Computed values

HfCrP in P-62m by r²SCAN+rVV10 -> density of states within about 0.4 eV of the Fermi level 0.627 states/eV per atom